{"formula": "Ba2CaNb3O9", "sg": "P-3m1", "xc": "DFT (r2SCAN)", "ρ [g cm⁻³]": 6.07, "energy above the lowest-energy combination of other phases [meV per atom]": 59, "energy of cohesion [eV/atom]": 6.46, "total DOS at the Fermi energy [per eV per atom]": 0.24}
{"formula": "Ir3InPbS2", "sg": "R-3m", "xc": "DFT (PBE)", "ρ [g cm⁻³]": 11.93, "energy above the lowest-energy combination of other phases [meV per atom]": 102, "energy of cohesion [eV/atom]": 4.98}
{"formula": "CaMgZn2Si2", "sg": "P-6m2", "xc": "DFT (r2SCAN)", "ρ [g cm⁻³]": 3.74, "energy above the lowest-energy combination of other phases [meV per atom]": 91, "energy of cohesion [eV/atom]": 2.93, "total DOS at the Fermi energy [per eV per atom]": 0.21}
{"formula": "BeV2O6", "sg": "C2", "xc": "r²SCAN+rVV10", "ρ [g cm⁻³]": 3.39, "energy above the lowest-energy combination of other phases [meV per atom]": 33, "energy of cohesion [eV/atom]": 6.01}
{"formula": "BeAlB", "sg": "F-43m", "xc": "DFT (r2SCAN)", "ρ [g cm⁻³]": 2.56, "energy above the lowest-energy combination of other phases [meV per atom]": -31, "energy of cohesion [eV/atom]": 4.61, "total DOS at the Fermi energy [per eV per atom]": 0.01}
{"formula": "PbLaLuS4", "sg": "Pnma", "xc": "DFT (r2SCAN)", "ρ [g cm⁻³]": 6.20, "energy above the lowest-energy combination of other phases [meV per atom]": 30, "energy of cohesion [eV/atom]": 5.18}
{"formula": "ScHfN2", "sg": "R-3m", "xc": "DFT (r2SCAN)", "ρ [g cm⁻³]": 9.10, "energy above the lowest-energy combination of other phases [meV per atom]": -3, "energy of cohesion [eV/atom]": 7.10, "total DOS at the Fermi energy [per eV per atom]": 0.22}
{"formula": "scheelite-type sodium technetate(VII)", "xc": "r²SCAN+rVV10", "ρ [g cm⁻³]": 3.87, "energy above the lowest-energy combination of other phases [meV per atom]": -150, "energy of cohesion [eV/atom]": 4.99}
{"formula": "RbTlI3Br", "sg": "I4mm", "xc": "DFT (r2SCAN)", "ρ [g cm⁻³]": 4.55, "energy above the lowest-energy combination of other phases [meV per atom]": 16, "energy of cohesion [eV/atom]": 2.24}
{"formula": "Li2GeMoO6", "sg": "R3", "xc": "DFT (r2SCAN)", "ρ [g cm⁻³]": 4.53, "energy above the lowest-energy combination of other phases [meV per atom]": 106, "energy of cohesion [eV/atom]": 5.04}
{"formula": "CdZn(SCN)4 (cadmium zinc thiocyanate)", "sg": "C2", "xc": "DFT (r2SCAN)", "ρ [g cm⁻³]": 1.60, "energy above the lowest-energy combination of other phases [meV per atom]": 317, "energy of cohesion [eV/atom]": 4.51}
{"formula": "KZnVO4", "sg": "Cc", "xc": "DFT (r2SCAN)", "ρ [g cm⁻³]": 3.21, "energy above the lowest-energy combination of other phases [meV per atom]": 7, "energy of cohesion [eV/atom]": 4.92}
{"formula": "Rb2WO4 (dirubidium tungstate)", "sg": "C2/m", "xc": "DFT (r2SCAN)", "ρ [g cm⁻³]": 4.86, "energy above the lowest-energy combination of other phases [meV per atom]": -122, "energy of cohesion [eV/atom]": 5.34}
{"formula": "Th2SbTe", "sg": "R-3m", "xc": "DFT (PBEsol)", "ρ [g cm⁻³]": 9.62, "total DOS at the Fermi energy [per eV per atom]": 0.80}
{"formula": "TlScO2", "sg": "Pmmn", "xc": "optB86b-vdW", "ρ [g cm⁻³]": 7.10, "energy above the lowest-energy combination of other phases [meV per atom]": 33}
{"formula": "NaCa2Cu3Sb3", "sg": "Pmmn", "xc": "DFT (r2SCAN)", "ρ [g cm⁻³]": 5.39, "energy above the lowest-energy combination of other phases [meV per atom]": 35, "energy of cohesion [eV/atom]": 3.32, "total DOS at the Fermi energy [per eV per atom]": 0.22}
{"formula": "α-quartz beryllium difluoride", "sg": "P3121", "xc": "r²SCAN+rVV10", "ρ [g cm⁻³]": 2.49, "energy above the lowest-energy combination of other phases [meV per atom]": -1910, "energy of cohesion [eV/atom]": 5.41, "lab value": "BeF2 (amorphous, glass): density 1.99 g/cm³; BeF2 (phase not stated): cohesive energy 1502 kJ/mol (atomization energy of the solid, per formula unit)"}
{"formula": "Ce2OsIr2Pd", "sg": "C2/m", "xc": "DFT (PBE)", "ρ [g cm⁻³]": 14.32, "energy above the lowest-energy combination of other phases [meV per atom]": 99, "energy of cohesion [eV/atom]": 6.48, "total DOS at the Fermi energy [per eV per atom]": 1.88}
{"formula": "Li2BeGeO4", "sg": "Pmn21", "xc": "DFT (r2SCAN)", "ρ [g cm⁻³]": 3.59, "energy above the lowest-energy combination of other phases [meV per atom]": 24, "energy of cohesion [eV/atom]": 5.12}
{"formula": "BaBi4O6Cl2", "sg": "I4/mmm", "xc": "r²SCAN+rVV10", "ρ [g cm⁻³]": 7.80, "energy above the lowest-energy combination of other phases [meV per atom]": 132, "energy of cohesion [eV/atom]": 4.10, "total DOS at the Fermi energy [per eV per atom]": 0.08}
{"formula": "Zr5Ti", "sg": "P-62m", "xc": "DFT (r2SCAN)", "ρ [g cm⁻³]": 6.21, "energy above the lowest-energy combination of other phases [meV per atom]": 37, "energy of cohesion [eV/atom]": 5.49, "total DOS at the Fermi energy [per eV per atom]": 0.61}
{"formula": "Na4Bi2Te", "sg": "P4/mmm", "xc": "optB86b-vdW", "ρ [g cm⁻³]": 5.07, "total DOS at the Fermi energy [per eV per atom]": 0.339}
{"formula": "BaNiF6 (barium hexafluoronickelate(IV))", "sg": "R-3m", "xc": "r²SCAN+U", "ρ [g cm⁻³]": 4.78, "energy above the lowest-energy combination of other phases [meV per atom]": -99}
{"formula": "HoH", "sg": "P42/mmc", "xc": "DFT (r2SCAN)", "ρ [g cm⁻³]": 8.30, "total DOS at the Fermi energy [per eV per atom]": 0.56}